First-principles data

HSE06 hybrid DFT run on rutile SnO2 (P42/mnm), Al on Sn's site next to Zn on Sn's site (remark: the host may rearrange around Al_Sn–Zn_Sn(-1)) finished: complex binding energy (Al_Sn′ + Zn_Sn^× → (Al_Sn-Zn_Sn)′, isolated defects minus complex) = 0.95 eV
r2SCAN meta-GGA run on hexagonal La2O3 (P-3m1), N on O's site next to Zr on La's site (remark: the host may rearrange around N_O–Zr_La(+5); N_O–Zr_La(+5) may not be converged; N_O(+4) may not be converged) finished: complex binding energy (N_O^•••• + Zr_La^• → (N_O-Zr_La)^•••••, isolated defects minus complex) = 0.39 eV